Computed values

crystal & space group & functional & remark & E$_{form}$ [eV/atom] \\
\hline
orthorhombic CuRu$_{3}$Ti$_{4}$ & Fmmm, no. 69 & PET-OMat-S (machine-learned potential) & - & -0.55 \\
rhombohedral CuGeAsSe & R3m, no. 160 & r2SCAN+SOC & doubtful: it includes the strain energy of another functional's geometry & -0.19 \\